Calculated properties

r2SCAN meta-GGA gives (In,P)O_x-inserted amorphous SiO2/HfO2 (inserted cations: 50% In, 50% P) (remark: a learned potential made the glass) an added thickness of 3.19 Å and a formation energy E_f per cation (crystalline oxide reference) of -0.371 eV. r2SCAN meta-GGA gives (Po,Ra)O_x-inserted amorphous SiO2/HfO2 (inserted cations: 75% Po, 25% Ra) (remark: a learned potential made the glass) an added thickness of 3.34 Å. r2SCAN meta-GGA gives amorphous SiO2/HfO2 with an oxide layer of 75% Lu and 25% Zr (remark: a learned potential made the glass) an added thickness of 2.54 Å and a formation energy E_f per cation (crystalline oxide reference) of 0.210 eV. r2SCAN meta-GGA gives (La,Ga)O_x-inserted amorphous SiO2/HfO2 (inserted cations: 75% La, 25% Ga) (remark: a learned potential made the glass) an added thickness of 2.72 Å and a formation energy E_f per cation (crystalline oxide reference) of -0.411 eV. r2SCAN meta-GGA predicts that (Ba,Zr)O_x-inserted amorphous SiO2/HfO2 (inserted cations: 50% Ba, 50% Zr) (remark: a learned potential made the glass) has an added thickness of 2.87 Å and a formation energy E_f per cation (crystalline oxide reference) of -0.715 eV. r2SCAN meta-GGA gives the amorphous SiO2/HfO2 interface modified by a layer of tungsten oxide (remark: a learned potential made the glass) an added thickness of 4.42 Å and a formation energy E_f per cation (crystalline oxide reference) of 0.203 eV. r2SCAN meta-GGA gives the amorphous SiO2/HfO2 interface modified by a layer of calcium oxide (remark: a learned potential made the glass) an added thickness of 2.06 Å and a formation energy E_f per cation (crystalline oxide reference) of -0.651 eV. r2SCAN meta-GGA predicts that amorphous SiO2/HfO2 with an oxide layer of 75% Yb and 25% P (remark: a learned potential made the glass) has an added thickness of 2.77 Å and a formation energy E_f per cation (crystalline oxide reference) of -0.189 eV. r2SCAN meta-GGA gives amorphous SiO2/HfO2 with an oxide layer of 50% Mo and 50% Pa (remark: a learned potential made the glass) an added thickness of 3.87 Å and a formation energy E_f per cation (crystalline oxide reference) of 0.050 eV. r2SCAN meta-GGA gives amorphous SiO2/HfO2 with an oxide layer of 75% Ba and 25% Ge (remark: a learned potential made the glass) an added thickness of 3.01 Å and a formation energy E_f per cation (crystalline oxide reference) of -1.24 eV. r2SCAN meta-GGA gives amorphous SiO2/HfO2 with an oxide layer of Po (remark: a learned potential made the glass) an added thickness of 3.13 Å. r2SCAN meta-GGA predicts that the amorphous SiO2/HfO2 interface modified by a layer of indium oxide (remark: a learned potential made the glass) has an added thickness of 2.37 Å and a formation energy E_f per cation (crystalline oxide reference) of 0.322 eV.